DFT results

## one F atom replacing one O atom in amorphous In-Ga oxide (In:Ga atomic ratio 1:2), in place of an O atom that was bonded to four Ga atoms at 1.88, 1.94, 2.03 and 2.07 Å
DD-PBE0 results
remark: a learned potential made the glass; not checked against measurements; one site in one model
ΔE for filling V_O with ½F2 (q = 0 → +1, EF = E_CBM, negative if favorable): -3.65 eV
ΔE for filling V_O with ½F2 (q = +2 → +1, EF = E_CBM, negative if favorable): -4.78 eV